DFT results

Q: What does HSE06@PBE give for In$_2$MgGeO$_6$ (P$\bar{6}$m2, no. 187) (pressure: 2 GPa)?
A: The calculated minimum direct band gap is 1.957 eV.